OSb₂Te₂ [P4/nmm, no. 129]
functional: PBE+D4
formation energy per atom: -0.3 eV/atom

As₂CCa₃Ti [P6̄m2, no. 187]
functional: MACE-MPA-0 (machine-learned potential)
formation energy per atom: -0.4 eV/atom

lead titanium tin oxide Pb₃Ti₂SnO₉ [Cm, no. 8]
functional: PBEsol
formation energy per atom: -2.1 eV/atom

magnesium mercury oxide MgHg₅O₆ [Cm, no. 8]
functional: PBE
formation energy per atom: -0.6 eV/atom

FeSiO3 [C2/c], spins ferromagnetic
functional: revTPSS
remark: doubtful: it includes the strain energy of another functional's geometry
formation energy per atom: -2.0 eV/atom
experiment: Fe2Si2O6 (ferrosilite, Pbca): formation enthalpy -2390.4 kJ/mol (298 K)

barium cobalt fluoride Ba₄Co₃F₁₄ [P6̄2m, no. 189]
functional: PBE+U
formation energy per atom: -3.4 eV/atom

B₂Ni₂O₆Sr [I4/mcm, no. 140]
functional: PBE+U
formation energy per atom: -2.3 eV/atom

CNNbTi [Cm, no. 8]
functional: PET-MAD-S 1.6 (machine-learned potential)
formation energy per atom: -1.3 eV/atom

MoS₂Se₂Ta [P6̄m2, no. 187]
functional: PBE+D3(BJ)
formation energy per atom: -0.9 eV/atom

ordered In₀.₂₅Ga₀.₂₅Al₀.₅P [P3m1, no. 156], P3m1 configuration, 10% heteroatomic pairs
functional: PBE
remark: doubtful: it includes the strain energy of another functional's geometry
formation energy per atom: -0.5 eV/atom

calcium bismuth niobium oxide Ca₂BiNbO₆ [Pmm2, no. 25]
functional: PBE
remark: doubtful: it includes the strain energy of another functional's geometry
formation energy per atom: -2.3 eV/atom

sodium tin tungsten oxide Na₆SnWO₈ [P2, no. 3]
functional: PBEsol
formation energy per atom: -1.9 eV/atom

TaNbMoSi6 [P2221], P2221 order with 100% unlike pairs
functional: PBEsol
formation energy per atom: -0.6 eV/atom

Ti-Nb-Ru-Al compound TiNbRu₄Al₂ [Pmm2, no. 25]
functional: PBE
remark: doubtful: it includes the strain energy of another functional's geometry
formation energy per atom: -0.4 eV/atom

chalcopyrite lithium indium diselenide [I4̄2d, no. 122]
functional: PET-OMat-S+D3(BJ) (machine-learned potential)
formation energy per atom: -0.9 eV/atom

ruthenium iridium oxide RuIr₃O₈ [R3̄, no. 148]
functional: PBE
formation energy per atom: -0.8 eV/atom

SiSn [P63/mmc]
functional: PBEsol
formation energy per atom: 0.3 eV/atom

Al₃B₃N₅Sb [P3m1, no. 156]
functional: SCAN
remark: doubtful: it includes the strain energy of another functional's geometry
formation energy per atom: -0.5 eV/atom

yttrium scandium chloride YScCl₆ [R3, no. 146]
functional: r2SCAN
remark: doubtful: it includes the strain energy of another functional's geometry
formation energy per atom: -2.5 eV/atom

AlAs₅Ga₅Sb [P3m1, no. 156]
functional: r2SCAN
formation energy per atom: -0.4 eV/atom

Sc-Ag-Cd compound ScAg₂Cd [Fm3̄m, no. 225]
functional: WC
formation energy per atom: -0.3 eV/atom

ordered HgS₀.₅Se₀.₅ [R3̄m, no. 166]
functional: rVV10
formation energy per atom: 0.0 eV/atom

galena (lead sulfide), input structure: Pmmn, No. 59
functional: PET-MAD-S 1.6 (machine-learned potential)
formation energy per atom: -0.7 eV/atom
experiment: formation enthalpy -100 kJ/mol (298 K)

Cl₂CuF₂Sb [Pmn2₁, no. 31]
functional: r2SCAN
remark: doubtful: it includes the strain energy of another functional's geometry
formation energy per atom: -1.3 eV/atom

Pd2GeBi [Cm]
functional: PW91
remark: doubtful: it includes the strain energy of another functional's geometry
formation energy per atom: -0.2 eV/atom

SnMoS4 [Imma]
functional: PBEsol
formation energy per atom: -0.5 eV/atom

molybdenum cobalt silicide MoCoSi [F4̄3m, no. 216]
functional: PBEsol
formation energy per atom: -0.3 eV/atom

ordered Sr₀.₅Ba₀.₅HfO₃ [P4/mmm, no. 123]
functional: r2SCAN
remark: doubtful: it includes the strain energy of another functional's geometry
formation energy per atom: -3.7 eV/atom

LaZrFe4Si4 [C2/m]
functional: SevenNet-0 (machine-learned potential)
formation energy per atom: -0.7 eV/atom

ordered Zn₀.₅Cd₀.₅In₂Se₄ [C2, no. 5]
functional: PET-MAD-S 1.6 (machine-learned potential)
formation energy per atom: -0.7 eV/atom

ordered HgTe₀.₆S₀.₄ [I4/mmm, no. 139]
functional: PET-OMAD-S (machine-learned potential)
formation energy per atom: 0.0 eV/atom

thallium aluminum hydride TlAlH₄ [I4/mcm, no. 140]
functional: LDA
remark: doubtful: it includes the strain energy of another functional's geometry
formation energy per atom: 0.0 eV/atom